Calculated properties

Q: What does r2SCAN give for minium (Pb3O4) (at 300 K)?
A: The lattice contribution to the thermal conductivity is 1.6 W/(m·K), the lattice thermal conductivity κ_pure of isotopically pure material is 1.6 W/(m·K), the lattice thermal conductivity of a polycrystal with 100 nm grains is 1.3 W/(m·K), the thermal diffusivity of the lattice is 0.86 mm²/s, the C_V is 1.89 MJ/(m³ K) and the anharmonic phonon linewidth as a percentage of phonon frequency (weighted by heat capacity) is 4.4.

Task: estimate the r2SCAN+rVV10 result for CsAgNpS3 in Cmcm, orthorhombic (at 300 K).
Answer: κ_L,a 3.9 W/(m·K), κ_lat (b axis) 1.0 W/(m·K) and lattice thermal conductivity along [001] 2.8 W/(m·K)

Task: estimate the r2SCAN result for Sm4O4Se3 in Amm2, orthorhombic (at 300 K).
Answer: lattice contribution to the thermal conductivity 5.1 W/(m·K), lattice thermal conductivity κ_pure of isotopically pure material 5.2 W/(m·K), lattice thermal conductivity of a polycrystal with 100 nm grains 3.6 W/(m·K), thermal diffusivity of the lattice 2.7 mm²/s, C_V 1.89 MJ/(m³ K) and anharmonic phonon linewidth as a percentage of phonon frequency (weighted by heat capacity) 1.4

Task: estimate the r2SCAN+U result for SrV2(P2O7)2 in P-1, triclinic (at 300 K).
Answer: κ_L,a 3.0 W/(m·K), κ_lat (b axis) 3.0 W/(m·K) and lattice thermal conductivity along [001] 2.2 W/(m·K)

Q: What does r2SCAN+rVV10 give for defect chalcopyrite CdGa2Se4 (at 300 K)?
A: The lattice contribution to the thermal conductivity is 4.8 W/(m·K), the lattice thermal conductivity κ_pure of isotopically pure material is 4.9 W/(m·K), the lattice thermal conductivity of a polycrystal with 100 nm grains is 2.5 W/(m·K), the thermal diffusivity of the lattice is 3.1 mm²/s, the C_V is 1.54 MJ/(m³ K) and the anharmonic phonon linewidth as a percentage of phonon frequency (weighted by heat capacity) is 0.95.

Q: What does r2SCAN give for β-TaON (at 600 K)?
A: The lattice contribution to the thermal conductivity is 11 W/(m·K), the lattice thermal conductivity κ_pure of isotopically pure material is 11 W/(m·K), the lattice thermal conductivity of a polycrystal with 100 nm grains is 7.8 W/(m·K), the thermal diffusivity of the lattice is 3.1 mm²/s, the C_V is 3.51 MJ/(m³ K) and the anharmonic phonon linewidth as a percentage of phonon frequency (weighted by heat capacity) is 2.1.

Task: estimate the r2SCAN+rVV10 result for BaMg5Bi4 in P-3m1, trigonal (at 300 K).
Answer: κ_L,a 1.1 W/(m·K), κ_lat (b axis) 1.1 W/(m·K) and lattice thermal conductivity along [001] 1.2 W/(m·K)

Q: What does r2SCAN give for MnFeGe in P-3m1, trigonal (at 600 K) (remark: metallic, and in good metals electrons carry most of the heat; the lattice part leaves out scattering by electrons, so may be too high)?
A: The κ_L,a is 2.2 W/(m·K), the κ_lat (b axis) is 2.2 W/(m·K) and the lattice thermal conductivity along [001] is 1.4 W/(m·K).